Computed values

Calculations on CsCl-type AgLi (Pm$\bar{3}$m) (uniaxially strained by +1% along [110]) with PBE yield a DOS within ~0.2 eV of E$_{F}$ of 0.294 states/eV per atom.